Computed values

compound  space group  case  functional  remark  substitution energy [eV]
Ni1 S6 Ti3  P-31c  Hf_Ti defect (site 2 of 2), 1 in 12  SevenNet-l3i5 (machine-learned potential)  -  -0.34
Sc3 Te4  P-1  I_Te defect (4-fold site), 1 in 20  DFT (r2SCAN)  -  0.29
Ag1 Cu2 P1 S4  Pmn21  Au_Ag defect, 1 in 4  DFT (r2SCAN)  -  0.72
Al1 As1 In4 P4  Imm2  Sn_In defect (site 3 of 4), 1 in 12  hybrid DFT (HSE06)  doubtful: it includes the strain energy of another functional's geometry  1.65
Ag4 Ba1 Mg2 Zn1  R-3m  Pt_Ag defect (13-fold site), 1 in 16  DFT (PBEsol)  -  -0.95
ordered GaSe0.375S0.625  P1  Cl_Se defect (site 1 of 3), 1 in 6  rVV10  -  0.35
Cu1 K2 S4 V1  Fddd  P_S defect, 1 in 16  r²SCAN+rVV10  -  2.43
Ag1 F6 Re1  R-3  Tc_Re defect, 1 in 4  DFT (r2SCAN)  doubtful: two programs disagree under PBEsol  -0.41
LaTiO3  R-3c  F substituting for O, 1 in 18  hybrid DFT (HSE06)  -  1.19
Cu2 Ge1 La1 Si1  I4mm  As_Si defect, 1 in 5  SevenNet-l3i5 (machine-learned potential)  -  -0.34
hexagonal La2O3  P-3m1  Si substituting for O (6-fold site), 1 in 18  DFT (r2SCAN)  -  8.84
Al1 Ga2 P3  Pm  Cd_Al defect (site 1 of 2), 1 in 4  PET-OMAD-S (machine-learned potential)  -  1.76
Ca1 O6 Ru2 Sr1  Amm2  Cl_O defect (site 2 of 4), 1 in 18  SevenNet-l3i5 (machine-learned potential)  -  2.08
Au6 Mg1  P4/mmm  Li_Au defect (8-fold site), 1 in 24  r²SCAN+SOC  doubtful: it includes the strain energy of another functional's geometry  -0.85
Ba4Se2IBr  P2/m  S substituting for Se (site 2 of 2), 1 in 8  DFT (PBEsol)  -  -0.22
Heusler NbRu2Al  -  Ga_Ru defect, 1 in 16  DFT (r2SCAN)  -  2.17
Bi4 Ca10 O3  I4/mmm  Cl_O defect (6-fold site), 1 in 6  DFT (PBEsol)  doubtful  3.71
As2 Ga3 In3 Sb4  P3m1  Pb_In defect (site 1 of 3), 1 in 9  DFT (r2SCAN)  doubtful  1.02
ordered WS0.25Te1.75  P3m1  Sb_Te defect (site 1 of 7), 1 in 28  r²SCAN+rVV10  doubtful  1.29
Al5 Ni4 Ti1  P4/mmm  Co_Ni defect (site 2 of 2), 1 in 16  DFT (PBEsol)  -  0.23
AuNi5Te8  I-4m2  Pt substituting for Ni (4-fold site), 1 in 10  MS1  doubtful: it includes the strain energy of another functional's geometry  -0.48
Ag4 Pt1  R-3m  Zn_Ag defect (next to 12 Ag), 1 in 28  DFT-LDA  doubtful: it includes the strain energy of another functional's geometry  -0.26
Ga3 In3 P1 Sb5  Cm  Pb_In defect (next to 1 P and 3 Sb), 1 in 9  PET-OMat-S (machine-learned potential)  -  0.83
As1 Cd3 I3  Pm  Zn_Cd defect (site 3 of 3), 1 in 12  DFT (r2SCAN)  -  -0.03